Task: estimate the r2SCAN+rVV10 result for the hexagonal WC(10-10)/orthorhombic TiSi(110) interface.
Answer: work of separation 3.49 J/m^2, closest atomic contact across the interface 1.86 Å and interfacial contact potential 1.39 eV

Task: estimate the r2SCAN+rVV10 result for P-3m1 MgBr2(0001) on Fd-3m Ge(111).
Answer: work of separation 0.311 J/m^2, closest atomic contact across the interface 3.76 Å and potential step due to the interface dipole -0.326 eV

Q: What does r2SCAN+rVV10 give for the tetragonal ZrO2(101)/tetragonal Th2N2Te(101) interface?
A: The work of separation is 1.00 J/m^2, the closest atomic contact across the interface is 2.03 Å and the potential step due to the interface dipole is 1.47 eV.

Q: What does r2SCAN+rVV10 give for R32 Ni3Se2(10-11) on Pm-3m BaSnO3(100), fit 3 (remark: this method failed a lab check: work of separation)?
A: The work of separation is 0.826 J/m^2.

Q: What does r2SCAN+rVV10 give for the fcc Cu(111)/α-W(110) interface, coincidence cell 3?
A: The work of separation is 4.16 J/m^2, the closest atomic contact across the interface is 2.48 Å and the interfacial contact potential is -0.262 eV.

Q: What does r2SCAN+rVV10 give for the SnSe(100) [Pnma]/orthorhombic BaCu2Se2(101) interface, coincidence cell 2?
A: The work of separation is 0.563 J/m^2, the closest atomic contact across the interface is 2.41 Å and the potential step due to the interface dipole is -0.681 eV.

Q: What does r2SCAN+rVV10 give for the B1 KI(110)/α-ZnAl2S4(110) interface, coincidence cell 2?
A: The work of separation is 0.314 J/m^2, the closest atomic contact across the interface is 2.75 Å and the potential step due to the interface dipole is -0.954 eV.

Task: estimate the r2SCAN+rVV10 result for the Pt(001)/MgAl2O4(001) interface (remark: this method failed a lab check: a work of adhesion's change between two substrates).
Answer: work of separation 1.05 J/m^2, work of adhesion W_ad (at most 2γ_metal) 1.05 J/m^2 and Young–Dupré contact angle 125 degrees

Q: What does r2SCAN+rVV10 give for P21/m V2O5(001) on I41/amd ScVO4(100)?
A: The work of separation is 0.467 J/m^2, the closest atomic contact across the interface is 2.39 Å and the potential step due to the interface dipole is -0.728 eV.

Q: What does r2SCAN+rVV10 give for Fddd RuGa2(001) on Fddd RuAl2(001)?
A: The work of separation is 4.35 J/m^2, the closest atomic contact across the interface is 2.56 Å and the potential step due to the interface dipole is 0.00904 eV.

Q: What does r2SCAN+rVV10 give for P-62m TaN(10-11) on Pbam PbZrO3(011) (remark: this method failed a lab check: work of separation)?
A: The work of separation is 2.05 J/m^2.

Q: What does r2SCAN+rVV10 give for the α-Th(100)/cubic HfN(100) interface?
A: The work of separation is 2.17 J/m^2, the closest atomic contact across the interface is 2.77 Å and the interfacial contact potential is 1.26 eV.

Q: What does r2SCAN+rVV10 give for the orthorhombic NiSi(001)/cubic Nb3Pt(100) interface?
A: The work of separation is 4.67 J/m^2, the closest atomic contact across the interface is 2.37 Å and the interfacial contact potential is 0.0661 eV.

Task: estimate the r2SCAN+rVV10 result for the L21 Co2FeAl(110)/orthorhombic CaZrO3(100) interface (remark: this method failed a lab check: work of separation).
Answer: work of separation 1.34 J/m^2

Q: What does r2SCAN+rVV10 give for the rock-salt KF(100)/antiperovskite Sr3BiN(100) interface?
A: The work of separation is 0.460 J/m^2, the closest atomic contact across the interface is 2.52 Å and the potential step due to the interface dipole is -1.47 eV.

Q: What does r2SCAN+rVV10 give for the orthorhombic SrHfO3(010)/PbFCl-type LaSF(001) interface?
A: The work of separation is 1.25 J/m^2, the closest atomic contact across the interface is 2.39 Å and the potential step due to the interface dipole is -1.44 eV.

Q: What does r2SCAN+rVV10 give for F-43m InSb(110) on R-3m RbNdO2(10-14)?
A: The work of separation is 0.487 J/m^2, the closest atomic contact across the interface is 2.11 Å and the potential step due to the interface dipole is 1.93 eV.

Task: estimate the r2SCAN+rVV10 result for the rock-salt MgO(100)/anti-Ruddlesden-Popper Ca4P2O(001) interface.
Answer: work of separation 0.669 J/m^2, closest atomic contact across the interface 2.44 Å and potential step due to the interface dipole -0.670 eV

Task: estimate the r2SCAN+rVV10 result for LuOI in bilayer form.
Answer: work of separation 0.268 J/m^2, shear stiffness K_s 14.2 GPa/nm and interlayer gap between outermost atomic planes 3.29 Å

Task: estimate the r2SCAN+rVV10 result for the monoclinic Ga2O3(100)/orthorhombic PtGeSe(010) interface.
Answer: work of separation 0.437 J/m^2, closest atomic contact across the interface 2.80 Å and potential step due to the interface dipole 0.448 eV

Q: What does r2SCAN+rVV10 give for the cubic HfB12(100)/cubic MgS(100) interface (remark: this method failed a lab check: work of separation)?
A: The work of separation is 1.07 J/m^2.

Q: What does r2SCAN+rVV10 give for the rhombohedral MgB9N(0001)/hexagonal WS2(0001) interface?
A: The work of separation is 0.425 J/m^2, the closest atomic contact across the interface is 2.02 Å and the potential step due to the interface dipole is 0.0135 eV.

Q: What does r2SCAN+rVV10 give for the cubic CaTe(100)/trigonal CaMg2As2(0001) interface?
A: The work of separation is 0.486 J/m^2, the closest atomic contact across the interface is 2.94 Å and the potential step due to the interface dipole is 0.0367 eV.

Q: What does r2SCAN+rVV10 give for the tetragonal HfO2(001)/cubic CaS(100) interface?
A: The work of separation is 0.575 J/m^2, the closest atomic contact across the interface is 2.52 Å and the potential step due to the interface dipole is 0.597 eV.